DFT results

When ordered TiIn0.2Al0.8 [P4/mmm, no. 123] is calculated with DFT (r2SCAN), the reflectance (450 nm) is 49 %, the reflectance (550 nm) is 50 %, the reflectance (633 nm) is 50 % and the reflectance (650 nm) is 50 %.

We ran DFT (r2SCAN) on fcc In and found that its reflectance (450 nm) is 90 %, its reflectance (550 nm) is 89 %, its reflectance (633 nm) is 90 % and its reflectance (650 nm) is 90 %.

We ran DFT (r2SCAN) on Sr4Pd3P [Pmm2, no. 25] and found that its reflectance (450 nm) is 37 %, its reflectance (550 nm) is 37 %, its reflectance (633 nm) is 39 % and its reflectance (650 nm) is 40 %.

When Sr2NiCu3As4 [P-4m2, no. 115] is calculated with DFT (r2SCAN), the reflectance (450 nm) is 36 %, the reflectance (550 nm) is 26 %, the reflectance (633 nm) is 51 % and the reflectance (650 nm) is 53 %.